Simulation summary

orthorhombic Al1 Ba2 Bi1 S5 [Cmc21] | r2SCAN meta-GGA | powder SHG coefficient 4.38 pm/V | maximum SHG coefficient d for parallel pump and harmonic polarizations 7.20 pm/V | Miller δ 0.040 pm/V